Simulation summary

the 180° domain wall on (31-40) in wurtzite MgSe, an IDB* with a kink every 3½ cells, whose step moves those kinks | r2SCAN+rVV10 | mean bond length of Mg (inside a domain) 2.567 Å | mean bond length of Mg (at the wall) 2.565 Å | mean bond length of Mg (at the moving wall's transition state) 2.562 Å